First-principles data

PBEsol gives monolayer Ge$_2$STe in the SnS structure, Ge and S on top, Ge and Te at the bottom (uniform polarization reversal at fixed lattice) (remark: not checked against measurements; the gap closes away from the polar form, so it's sensitive to the k-mesh) a polarization switching barrier of 104.84 meV per 4-atom cell.